{"compound": "ScZr2AgCu2Al3", "space_group": "Amm2", "method": "AM05", "electronic DOS in a window of about ±0.2 eV centered on the Fermi energy [states/eV per atom]": 0.537}